Calculated properties

| compound | system | method | result |
|---|---|---|---|
| β-chromium arsenate | arsenic 3d5/2 core state | hybrid DFT (HSE06) | VBM-referenced binding energy (BE) 42.15 eV |
| rhombohedral aluminum fluoride | - | DFT (r2SCAN) | Δa/a0 in percent at a ΔV/V0 of 1% 0.49; percentage change in lattice constant c for a volume change of 1% 0.02 |